[DFT (r2SCAN)] Ba2CdB6O12 in R-3: net spin moment = 0.0 μB/atom
[DFT (r2SCAN)] Ca2AgGa in Amm2: net spin moment = 0.0 μB/atom
[r2SCAN+rVV10] rock-salt CaPo: net spin moment = 0.0 μB/atom
[DFT (r2SCAN)] Y2HgTl in Fm-3m (remark: the magnetic order is undecided): net spin moment = 0.1 μB/atom
[r2SCANh] Y8BiSc18N27 in P-3m1: net spin moment = 0.0 μB/atom
[r2SCAN+rVV10] YZr2Ga in Cmcm: net spin moment = 0.0 μB/atom
[DFT (PBEsol)] V3MoC in C2/m: net spin moment = 0.0 μB/atom
[optB86b-vdW] ScP5 in P21/m: net spin moment = 0.0 μB/atom
[r2SCAN+U] Mn16O31F in Fmm2 (remark: the magnetic order is undecided): net spin moment = 0.0 μB/atom
[r2SCAN+rVV10] Ta2PdSe4S2 in C2/m: net spin moment = 0.0 μB/atom
[DFT (r2SCAN)] chalcopyrite CuAlS2: net spin moment = 0.0 μB/atom
[DFT (r2SCAN)] NdPtAl in Pnma (remark: 4f moments left out): net spin moment = 0.0 μB/atom
[DFT (r2SCAN)] MgHf2 in I4/mmm: net spin moment = 0.0 μB/atom
[DFT (r2SCAN)] Ag2InGaO4 in P2/m: net spin moment = 0.0 μB/atom
[DFT (r2SCAN)] MnPt3 in I4/mmm: net spin moment = 0.0 μB/atom [measured: MnPt3 (Cu3Au type, Pm-3m): saturation moment per atom 1.03 μB (77 K)]
[DFT (LDA)] D022 TaPd3: net spin moment = 0.0 μB/atom